Simulation summary

r2SCAN-D4//ωB97X-D3(BJ) predicts that the protonolysis reaction SiHI₂NH₂(g) + NH₃(g) → SiI₂(NH₂)₂(g) + H₂(g) (remark: the same calculation in ωB97M-V missed its lab check on activation energies) has a H(TS) − H(separated reactants) at 298 K on the singlet (S = 0) surface of 108.6 kJ/mol.
PW6B95-D3(BJ)//ωB97X-D3(BJ) predicts that the gas-phase ligand exchange TiHCpCl2 + SiH4 → TiH2CpCl + SiH3Cl (remark: not checked against measurements; the saddle lies below the separated products) has a H(TS) − H(separated reactants) at 298 K on the singlet (S = 0) surface of 82.0 kJ/mol.